PBEsol predicts that intermetallic Ru3Rh [No. 194] has a shear elastic modulus of 204 GPa and a Young's modulus of 508 GPa.